First-principles data

WMoO4 (tungsten molybdenum oxide) (P-6m2, hexagonal) (ε_[1-100] = +0.5%, uniaxial) was studied in DFT-PBEsol, where its theoretical band-gap energy equals 0.40 eV. Within vdW-DF-cx, ZnO (P42/mnm) (+1% biaxial strain in the (001) plane) is found to have a theoretical band-gap energy of 0.91 eV. When unstrained ZnO (hexagonal, P63mc) is measured, the band gap is 3.3 eV.